Simulation summary

According to EAM (force field), FeCo2 [C2/m] has a volume of 11.2 Å3/atom.
According to MACE-MPA-0 (machine-learned potential), BeZn2 [Amm2] (-0.5% biaxial strain in the (100) plane) has a volume of 12.3 Å3/atom.
At the PBE+D3(BJ) level, MoReSe4 [P-6m2] shows a volume of 19.4 Å3/atom.
At the r2SCAN level, TiTaAl6 [Cmmm] (biaxially strained by -3% in the (010) plane) shows a volume of 14.9 Å3/atom.
At the PBE level, Sn2GeTe3 [P-3m1] (biaxially strained by -1% in the (11-20) plane) shows a volume of 30.6 Å3/atom.
According to r2SCAN, TiTaNbRu3 [Amm2] (biaxially strained by -2.4% in the (010) plane) has a volume of 15.0 Å3/atom.
At the GFN1-xTB (tight binding) level, ordered Si0.5Ge0.5 [P3m1] shows a volume of 23.1 Å3/atom.
At the PBE level, In4Te2SeS [Pm] shows a volume of 30.6 Å3/atom.